We ran r2SCAN on Hg2GeO4 (space group Fddd) and found that its highest polar longitudinal frequency is 797 cm-1.